Computed values

Q: What does r²SCAN give for the Y-Cu-Au compound Y5Cu4Au in P4/mmm, tetragonal?
A: The interband ε2 (0.5 eV) is 50, the interband ε2 (0.75 eV) is 49, the interband ε2 (1 eV) is 34, the interband ε2 (1.25 eV) is 14, the interband ε2 (1.5 eV) is 7.1 and the interband ε2 (2 eV) is 5.2.

Q: What does r²SCAN give for La2MgPd3Sb4 (lanthanum magnesium palladium antimonide) in P-4m2, tetragonal?
A: The formation energy is -0.91 eV per atom.

Q: What does r2SCAN+rVV10 give for RbMgInP2 (rubidium magnesium indium phosphide) in C2/m, monoclinic?
A: The energy above hull is 15 meV/atom, the cohesive energy is 3.08 eV/atom and the density is 3.37 g/cm³.

Task: estimate the r2SCAN+rVV10 result for K2SeI6 in I4/m, tetragonal.
Answer: distance to the next valence band 0.00 eV

Q: What does r²SCAN give for KSbBr2F4 in P4_2/m, tetragonal?
A: The theoretical least direct gap is 3.51 eV and the theoretical band gap with spin-orbit coupling is 3.25 eV.

Task: estimate the r²SCAN result for the Ca-La-Ag-Sn compound Ca2LaAg2Sn2 in R-3m, rhombohedral.
Answer: bulk modulus 45 GPa

Task: estimate the r2SCAN+rVV10 result for Fr2NaAlAs2 in Ibam.
Answer: nearest neighbours (Al–As) 2.54 Å, nearest neighbours (Na–As) 2.97 Å and nearest neighbours (Fr–As) 3.62 Å

Task: estimate the r²SCAN result for the Er-Ru-Ga compound ErRuGa3 in Pm-3m, cubic.
Answer: bulk modulus 125 GPa

Task: estimate the r²SCAN result for iridium-193 Mössbauer spectra of Ti2MnIr2CuAl2 in P-4m2, tetragonal.
Answer: mean isomer shift against Ir metal 1.22 mm/s

Task: estimate the r2SCAN+rVV10 result for Cs2CuHgCl6 (cesium copper mercury chloride) in I4/mmm, tetragonal.
Answer: electron density of states mass 4.7 m_e, effective density of conduction states at 300 K 2.5e+20 per cm³, distance to the next conduction band of its spin 1.53 eV, hole mass 2.3 m_e, hole density of states mass 3.4 m_e and effective density of valence states at 300 K 1.6e+20 per cm³

Task: estimate the r²SCAN result for the Ta-W-Ir compound Ta6W5Ir in Immm, orthorhombic.
Answer: states at Fermi level with spin-orbit coupling 0.42 per eV per atom and cohesive energy with spin-orbit coupling 7.70 eV/atom

Q: What does r²SCAN give for the Ti-Rh-Ga compound Ti5Rh4Ga in P4/mmm, tetragonal?
A: The resistivity times mean free path along worst axis is 19.2 ×10⁻¹⁶ Ω m² and the spin polarisation of current is -3 %.

Q: What does HSE give for CaSO3 in Ama2?
A: The theoretical band gap is 6.32 eV.

Q: What does r²SCAN give for Th(BH4)3 in Fm-3c, cubic?
A: The magnetic moment is 0.06 μB per atom.

Task: estimate the r²SCAN result for LaCo6Si4 (lanthanum cobalt silicide) in P-6m2, hexagonal.
Answer: bulk modulus 171 GPa

Q: What does r2SCAN+rVV10 give for RbYSe4 (rubidium yttrium selenide) in P4/nbm, tetragonal?
A: The field gradient Vzz (Se) is 54.7 ×10²¹ V/m² and the field gradient's asymmetry (Se) is 0.10.